Calculated properties

compound & symmetry & functional & result & experimental value \\
\hline
Ac₂HInS₅ & No. 36 & r2SCAN shifted to the HSE06 gap & refractive index extrapolated to infinite wavelength 2.41; high-frequency dielectric constant ε∞ 5.79; n(589 nm) 2.54; long-wavelength Δn 0.043; Δn(589 nm) 0.043; energy at which direct absorption first reaches 1 per micrometre 2.64 eV & - \\
BaMnO₆Ru & No. 149 & r2SCAN+U & net spin moment 0.11 Bohr magnetons per atom & - \\
Cl₆Fr₂RbY & No. 225 & HSE06 & calculated Eg (direct) 6.21 eV; calculated band gap with SOC 6.19 eV; calculated minimum direct band gap with spin-orbit coupling 6.19 eV & - \\
At₅K₂Na₃ & No. 12 & r2SCAN+rVV10 & electron occupation of the 3p subshell per potassium atom 6.0; occupied K 3p band center relative to the valence band maximum -13.06 eV; electron occupation of the 6p subshell per astatine atom 5.7; occupied At 6p band center relative to the valence band maximum -1.00 eV & - \\
KPb2Br5 & P21/c & r2SCAN shifted to the HSE06 gap+SOC & refractive index extrapolated to infinite wavelength 2.23; high-frequency dielectric constant ε∞ 4.99; n(589 nm) 2.37; long-wavelength Δn 0.028; Δn(589 nm) 0.033; Abbe number Vd 11 & refractive index = 2.189 (monoclinic, at 630 nm, least principal value) \\
Cr₂MnRb₂Se₆ & No. 12 & HSE06 & calculated energy band gap 0.56 eV & - \\
Ba₄GeO & No. 15 & r2SCAN & electron occupation of the 2p subshell per oxygen atom 5.3; occupied O 2p band center relative to the Fermi level -3.82 eV & - \\
FePtTi₂ & No. 123 & r2SCAN & single-crystal elastic constant C11 216 GPa; single-crystal elastic constant C12 134 GPa; single-crystal elastic constant C13 141 GPa; single-crystal elastic constant C33 253 GPa; single-crystal elastic constant C44 71.7 GPa; single-crystal elastic constant C66 60.1 GPa & - \\